- aqueous [Sn(C2H3O2)(OH)3(H2O)2], octahedral, singlet, ligand bound by 1 carboxyl O; ligand, in any protonation state: acetate: B3LYP-D4/C-PCM with 12 explicit outer waters Sn–O(ligand carboxyl) bond distance (mean) 2.125 Å, mean Sn–O(hydroxo) distance 2.043 Å, average tin–water bond length 2.160 Å, number of solute–H···OH₂ hydrogen bonds to the outer waters 5, hydrogen-bond number NHB (donor: outer waters, acceptor: solute) 7
- polar orthorhombic (Pca21) Hf0.5Zr0.5O2 with La on 6.25% of the cation sites and compensating vacancies on 1.56% of the O sites, film orientation (001), biaxial strain +2%, alloy model: one Hf15Zr15La2O63 SQS, domain state: single, tensor axes: 1 = long axis, 3 = P direction from the fluorite reference: LDA (remark: not checked against measurements) stiffness matrix element C44 82 GPa, stiffness matrix element C55 71 GPa, stiffness matrix element C66 99 GPa
- wurtzite gallium nitride [P63mc], complex of a gallium monovacancy and substitutional aluminum on the gallium site, charge -2, spin 1/2, about C1 symmetry, nucleus: Al with 4 N at 1.80 to 1.92 Å, part of the defect, 3.88 Å from the atom with the most spin: HSE06 (remark: the isotropic part lacks core polarization) principal ²⁷Al hyperfine coupling of smallest magnitude -0.36 MHz, principal ²⁷Al hyperfine coupling of second-largest magnitude -1.26 MHz, principal ²⁷Al hyperfine coupling of largest magnitude -1.31 MHz
- reaction cyclo[CH2CH2CHCHCH]* → CpH* + H* on Si-terminated tetragonal MoSi2(112): rev-vdW-DF2 (remark: not checked against measurements; the surface itself rearranges) reaction energy with each species adsorbed separately -0.26 eV
- amorphous In-Ga-Zn oxide (In:Ga:Zn = 2:1:2), O atom (bonded to 3 In and 1 Zn; 3.06 Å from the defect) at an O vacancy holding two H (charge 0; as two H on metals; the missing O was bonded to 2 In and 2 Zn; nearest metals In at 2.2 Å, In at 2.2 Å, Zn at 2.6 Å, Zn at 3.1 Å and In at 3.7 Å): r2SCAN (remark: such values missed their lab check; a learned potential made the glass) C_Q (e²qQ/h) of ¹⁷O -1.73 MHz, ηQ 0.56
- bare α-Al2O3(0001), adsorbed atomic O, coverage 0.73 per nm²: r²SCAN on r²SCAN+rVV10 geometries vacuum level (VL) shift due to the adsorbate, referenced to the adsorbate-free surface 0.13 eV
- bare Cu(111) slab, O atom (bonded to C, and to 2 Cu of the surface) of intact adsorbed HCHO, surface coverage 1.14 nm⁻²: r²SCAN+rVV10 O–C bond length 1.34 Å, min. O-Cu bond length (to surface) 2.05 Å, longest adsorbate–surface O–Cu bond 2.06 Å, height relative to the topmost heavy atom of the surface before adsorption 1.6 Å
- amorphous Si3N4 with 4.3 NH2 and 4.3 NH per 100 Å² of surface, MoCl5 adsorbed on a full inhibitor layer of hexafluoroacetylacetone (enol) (bound by Hhfac + NH2* → C5HO2F6* + NH3; 1.7 per nm²), less one molecule per cell,, supercell area 1.16 nm², p_gas = 10 Pa: transition-state theory on optB88-vdW//r²SCAN+rVV10 (remark: not checked against measurements; one patch of a glass that a learned potential made; the slab has a lower form; with estimated vibrations) log10 of the equilibrium site occupancy (fraction of sites) by the intact molecule at 400 °C, neglecting reactions -4.0